DFT results

Task: estimate the r²SCAN result for Sm12ScPd11AgSn11 (Amm2, no. 38).
Answer: Young modulus 107 GPa

Q: What does r2SCANh give for Mo<sub>8</sub>In<sub>15</sub>AuO<sub>48</sub> (Cm, no. 8)?
A: The theoretical band-gap energy (incl. SOC) is 2.09 eV and the theoretical density is 6.54 g/cm³.

Task: estimate the r²SCAN result for Al<sub>8</sub>CoFe<sub>2</sub> (C2/m, no. 12).
Answer: shear modulus 69 GPa and Young modulus 170 GPa

Task: estimate the HSE06 result for NaCl-type strontium oxide.
Answer: magnetic moment per atom 0.00 Bohr magnetons per atom

Task: estimate the r²SCAN result for Lu2TiTa2Si4 (Pnma).
Answer: theoretical density 9.38 g/cm³, energy above the convex hull of competing phases 20 meV/atom, crystal binding energy relative to isolated atoms 6.14 eV per atom and electronic density of states at the Fermi level N(E<sub>F</sub>) 0.48 per eV per atom

Q: What does r²SCAN give for NiPd2GeSi2 (Pnma) (no spin)?
A: The volume per atom is 14.3 Å³/atom.

Q: What does r2SCAN+U give for Li3Mg2Cr3Si4O16 (C2/m)?
A: The volume per atom is 9.1 Å³/atom.

In the lab, Au (fcc, Fm-3m) shows a bulk modulus of 173.5 GPa (298 K).
Task: estimate the r2SCAN+rVV10 result for Au (P4132).
Answer: bulk modulus B 151 GPa